{"formula": "rutile TiO2", "case": "hydrogen in an interstitial position (H(i)), charge 0, spin 1/2, about C1 symmetry, nucleus: Ti with 6 O at 1.90 to 2.01 Å, 3.56 Å from the atom with the most spin", "xc": "HSE06", "remark": "hardly checked against measurements for such a metal; the orbital term is left out, and may be large", "axial ⁴⁷Ti hyperfine coupling b (A∥ = a + 2b) [MHz]": -0.45}
{"formula": "bare RuAl (110) substrate", "case": "surface Ru atom (bonded to 6 Al and 4 Ru, and to P of the adsorbate; 0.1 Å above the adsorbate-free surface's top heavy atom) beside intact adsorbed PCl3, adsorbed at an areal density of 1.00/nm²", "xc": "RPBE ΔSCF on r2SCAN+rVV10 geometries", "remark": "its lab check passed, but had no case like this; its calibration, in a metal, may not carry over; at best metastable, as a reacted form is lower", "core-level Ru 3d5/2 binding energy (from the Fermi level, calibrated to one measured line) [eV]": 279.11}
{"formula": "H2 adsorbed at the bare (110) facet of InP", "case": "0.68 intact molecules per nm²", "xc": "RPBE-D3//r2SCAN+rVV10", "remark": "the same calculation in r2SCAN+rVV10 missed its lab check", "adsorption energy (negative if bound) [eV]": -0.07}
{"formula": "a-In-Zn-O (cation ratio In:Zn = 1:2)", "case": "H atom (of a hydroxyl; nearest O at 1.020 and 1.53 Å; its O has Zn at 2.00 Å (which has 4 O), In at 2.17 Å (6 O), In at 2.24 Å (6 O)) at interstitial H (charge +1; as a hydroxyl; nearest metals Zn at 2.3 Å, Zn at 2.4 Å, In at 2.4 Å, Zn at 2.4 Å and In at 2.8 Å)", "xc": "LAK on r2SCAN geometries", "remark": "such values missed their lab check, which had only other elements; a learned potential made the glass", "quadrupole coupling C_Q of ²H [MHz]": 0.142, "field-gradient asymmetry η": 0.06}
{"formula": "wurtzite GaN", "case": "iron replacing gallium (Fe(Ga)), charge 0, spin 5/2, about C3v symmetry, nucleus: Ga with 4 N at 1.94 to 1.95 Å, 3.18 Å from the atom with the most spin, mean of 3 alike", "xc": "PBEsol on HSE06 geometries", "quadrupole coupling eQVzz/h of ⁶⁹Ga [MHz]": 3.77, "net spin on the atom (in its Voronoi cell) [electrons]": 0.013}
{"formula": "the gas-phase reaction Ir(EtCp)(C2H4)2 → Ir(C2H4)2 + EtCp", "xc": "a collision-limit estimate on r2SCAN-D4//PBE0-D3(BJ)", "remark": "not checked against measurements", "log10 of an upper bound on the high-pressure rate constant in s⁻¹ (200 °C)": -16.2, "log10 of an upper bound on the high-pressure rate constant in s⁻¹ (300 °C)": -9.8, "log10 of an upper bound on the high-pressure rate constant in s⁻¹ (400 °C)": -5.3}
{"formula": "*SiF3CH3 → *SiF2CH3 + *F over Mo(110)", "xc": "rev-vdW-DF2", "remark": "DFT didn't follow the whole path", "Si-F distance in the transition state (breaking bond) [Å]": 1.69, "magnitude of the transition state's imaginary frequency (rigid slab) [cm-1]": 83, "net Bader charge on the adsorbate in the transition state [e]": -0.53, "zero-point correction to the forward barrier [eV]": -0.04}
{"formula": "the aqueous equilibrium [BiF4(H2O)]⁻ + F⁻ ⇌ [BiF5]²⁻ + H2O", "xc": "r2SCAN-D4/SMD//B3LYP-D4 with 12 explicit outer waters", "remark": "the same calculation in ωB97M-V/SMD missed its lab check; the method's mean absolute error on like measurements is 1.9 log units", "log10 of the binding constant at 25 °C": -0.6}
{"formula": "CuAu-I ordered InGaAs2", "sg": "P-4m2", "case": "Zr on Ga's site, In and Ga in alternate (001) planes (the real alloy is mostly random), charge +1, atom: In with 4 As at 2.62 to 2.65 Å, 4.2 Å from the defect", "xc": "HSE06 ΔSCF on r2SCAN geometries", "remark": "such values missed their lab check, which had only other elements; one k-point can split like atoms by about 0.3 eV", "core-level In 3d binding-energy shift (relative to the perfect crystal) [eV]": 0.26}
{"formula": "an isolated pair of neutral Fe and Ru atoms", "case": "lowest electronic state found, relative to the separate atoms", "xc": "scalar-relativistic MP2", "remark": "not checked against measurements; less sure, as one determinant describes the pair poorly", "interaction energy (1 Å apart) [eV]": 99.42, "interaction energy (1.8 Å apart) [eV]": -1.397, "interaction energy (2 Å apart) [eV]": -1.157}
{"formula": "pair of neutral Ar and Ta atoms in vacuum", "case": "collision treated classically, repulsive wall only, lowest state found, as a function of relative translational energy", "xc": "scalar-relativistic MP2", "remark": "not checked against measurements", "momentum-transfer cross section (at 100 eV) [Å²]": 4.28, "momentum-transfer cross section (at 300 eV) [Å²]": 2.60, "momentum-transfer cross section (at 1000 eV) [Å²]": 1.39, "momentum-transfer cross section (at 3000 eV) [Å²]": 0.718}
{"formula": "Cl–Si(100)(2×1) with one Si–Cl bond per dimer atom", "case": "C atom (in C3H6O; bonded to O and 2 C, and to Si of the surface) of reacted acetone (inserted into a surface Si-Si bond), adsorbed at an areal density of 0.85/nm²", "xc": "PBEsol ΔSCF on r2SCAN+rVV10 geometries", "remark": "other products may be lower", "core-level C 1s binding energy (from the vacuum level of the adsorbate-free surface, calibrated to one measured line) [eV]": 291.14}
{"formula": "4H-SiC", "sg": "P63mc", "case": "Be on C's site, on the quasi-cubic site of C, net spin 1 μB at charge -1 and 0 μB at charge -2", "xc": "r2SCAN", "remark": "the same atoms are lower as another defect; from an extrapolated curve; such barriers missed their lab check, and real ones can be far lower", "classical capture barrier from the configuration-coordinate curves (hole capture at charge -2) [eV]": 1.44}
{"formula": "gas-phase reaction Zr(N(CH3)2)4 + cyclo[NHSiH2NHSiH2] → Zr(NHSiH2NHSiH2N(CH3)2)(N(CH3)2)3", "case": "second reactant: a molecular model of a silazane ring of two Si; surface modeled: silicon nitride", "xc": "ωB97M-V//ωB97X-D3(BJ)", "remark": "not checked against measurements; a structure keeps a stray imaginary mode", "transition-state enthalpy at 298 K (relative to the separated reactants, singlet path, step 2 of 2) [kJ/mol]": -76.3}
{"formula": "the reaction NH2NH* → NH2N* + H* on Ru(0001)", "xc": "optB88-vdW//rev-vdW-DF2", "remark": "not checked against measurements", "reaction energy (each species adsorbed separately) [eV]": -0.12}
{"formula": "InGaZnO4", "sg": "P2/m, #10", "case": "oxygen–indium divacancy (Va(O)–Va(In)), cation-ordered, In site with 6 O neighbours (mean 2.19 Å) and O site with 3 In + 1 Zn neighbours (mean 2.12 Å), moment 1 μB in charge state +2 and 2 μB in charge state +1, metastable configuration at charge +2", "xc": "DD-r2SCAN", "remark": "may be a broken-symmetry spin state; one charge is never the lowest (negative U)", "mass-weighted displacement ΔQ between the charge states (+2/+1) [amu^½ Å]": 2.99, "largest displacement of an atom between the charge states (+2/+1) [Å]": 0.14}